[PET-OMATPES, in a cluster expansion (on structures that the potential relaxed and DFT didn't)] NiRuBe₂ (space group Fm-3m), pair: Ni Ru: disordering temperature by a cluster expansion = 372 K, temperature of full disorder by a cluster expansion = 411 K, share of antisites at 1000 K by a cluster expansion = 50 %, ordering energy by a cluster expansion = 18 meV per atom